Simulation summary

HSE06 predicts that a Ga vacancy with added H near the interface of Al2SiO5 on GaN(0001) (3.5 Å into the GaN from interface 1, the Ga face, (0001), of GaN against Al2SiO5) (remark: one site in one model; the defect moves or rebonds away from this site; includes a wider rearrangement of the stack; an unsure charge correction; not checked against measurements) has a binding energy (positive if bound) relative to interstitial H 5.1 Å into the GaN (Fermi level at the VBM of GaN) of 0.92 eV and a binding energy (positive if bound) relative to interstitial H 5.1 Å into the GaN (Fermi level at mid-gap of GaN) of 2.63 eV.